Calculated properties

Within r2SCAN+rVV10, a Hf atom (in ClHf; bonded to Cl, and to 4 O of the surface) of the adsorbed product of the step O-H* + (O)2HfCl2* → (O)3HfCl* + HCl (earlier: HfCl4 binds at O-H and loses Cl as HCl, then the grafted group loses Cl as HCl to another O-H) on surface-hydroxylated m-HfO2(001) (7.6 OH_br/nm²) (adsorbate coverage of 0.95 per nm²) (remark: the product may have lower forms) is found to have a bond length Hf-Cl of 2.36 Å, a shortest bond length Hf-O (to the surface) of 1.95 Å, a longest bond length Hf-O (to the surface) of 2.07 Å and a height above the adsorbate-free surface's top heavy atom of 0.9 Å.